Computed values

Pb3Sn2S2Se3 (R3m), (11-20) in-plane biaxial strain of -1% by rev-vdW-DF2 -> cell volume per atom 28.0 Å³ per atom